First-principles data

crystal & symmetry & functional & result \\
\hline
Hf$_5$Ni$_3$ & P4/mmm, no. 123 & SevenNet-0 (machine-learned potential) & Hill shear modulus 21.36 GPa; E$_{VRH}$ 60.72 GPa; stiffness matrix element C11 162.0 GPa; stiffness matrix element C12 118.0 GPa; stiffness matrix element C13 109.2 GPa; stiffness matrix element C33 166.9 GPa \\
YHfPt$_6$ & P4/mmm, no. 123 & MACE-MPA-0 (machine-learned potential) & Hill shear modulus 91.40 GPa; E$_{VRH}$ 240.5 GPa; stiffness matrix element C11 310.4 GPa; stiffness matrix element C12 170.6 GPa; stiffness matrix element C13 170.4 GPa; stiffness matrix element C33 315.7 GPa \\
MgHgZn$_2$Se$_2$S$_2$ & Cm, no. 8 & r2SCAN & Hill shear modulus 22.03 GPa; E$_{VRH}$ 58.92 GPa; Voigt-Reuss-Hill Poisson ratio ν$_{VRH}$ 0.337; polycrystalline P-wave velocity 4.190 km s⁻¹; transverse acoustic velocity v$_T$ in polycrystalline form 2.076 km s⁻¹ \\
Pt$_5$NiP & P4/mmm, no. 123 & PET-OMat-S (machine-learned potential) & Hill shear modulus 61.61 GPa; E$_{VRH}$ 168.7 GPa; Voigt-Reuss-Hill Poisson ratio ν$_{VRH}$ 0.369; polycrystalline P-wave velocity 4.207 km s⁻¹; transverse acoustic velocity v$_T$ in polycrystalline form 1.914 km s⁻¹; Θ$_D$ (elastic) 260.3 K \\
Mg$_3$Cu$_2$Cd$_2$P$_4$ & P$\bar{3}$m1, no. 164 & PET-OMat-S (machine-learned potential) & Hill shear modulus 21.08 GPa; E$_{VRH}$ 57.61 GPa; stiffness matrix element C11 121.4 GPa; stiffness matrix element C12 82.69 GPa; stiffness matrix element C13 43.07 GPa; stiffness matrix element C33 89.36 GPa \\
AlB$_2$P$_2$Sb & P3m1, no. 156 & PBEsol & Hill shear modulus 74.22 GPa; E$_{VRH}$ 180.9 GPa; stiffness matrix element C11 207.2 GPa; stiffness matrix element C12 52.17 GPa; stiffness matrix element C13 47.48 GPa \\
CdMn$_2$O$_4$ & Imma, no. 74 & PBEsol & Hill shear modulus 47.21 GPa; E$_{VRH}$ 126.9 GPa; highest spin magnetic moment among all atomic sites 3.781 μB; Voigt-Reuss-Hill Poisson ratio ν$_{VRH}$ 0.344; polycrystalline P-wave velocity 5.775 km s⁻¹; transverse acoustic velocity v$_T$ in polycrystalline form 2.814 km s⁻¹ \\
GaAl$_7$Sb$_2$As$_6$ & Pm, no. 6 & PET-OMAD-S (machine-learned potential) & Hill shear modulus 33.37 GPa; E$_{VRH}$ 84.81 GPa; Voigt-Reuss-Hill Poisson ratio ν$_{VRH}$ 0.271; empirical-model Hv 5.038 GPa; polycrystalline P-wave velocity 5.112 km s⁻¹; transverse acoustic velocity v$_T$ in polycrystalline form 2.865 km s⁻¹ \\